DFT results

[HSE06] monoclinic TaBa2Li3N4 (space group C2/c): minimum nearest-neighbour distance = 1.945 Å
[r2SCAN] monoclinic InPt2Ba2 (space group C2/c): minimum nearest-neighbour distance = 2.766 Å
[r2SCAN] monoclinic AlCa2F8 (space group C2/m): minimum nearest-neighbour distance = 1.779 Å
[HSE06] monoclinic ordered CdSe0.5Te0.5 (space group Cm): minimum nearest-neighbour distance = 2.662 Å
[HSE06] monoclinic ordered CuIn0.5Ga0.5SeTe (space group C2): minimum nearest-neighbour distance = 2.456 Å
[r2SCAN] monoclinic AlPt6Y2 (space group C2/m): minimum nearest-neighbour distance = 2.467 Å
[r2SCAN] monoclinic Nb3TaTi (space group C2/m): minimum nearest-neighbour distance = 2.776 Å
[PBEsol] monoclinic In2Se (space group C2/m): minimum nearest-neighbour distance = 2.772 Å
[HSE06] monoclinic CaHOAt (space group C2/m): minimum nearest-neighbour distance = 0.968 Å
[r2SCAN] monoclinic Ti8C3N2 (space group C2/m): minimum nearest-neighbour distance = 2.070 Å
[r2SCAN] monoclinic FeBaN3 (space group C2/m): minimum nearest-neighbour distance = 1.174 Å
[PBEsol] monoclinic Ni2PtFe4Mn (space group Cm): minimum nearest-neighbour distance = 2.377 Å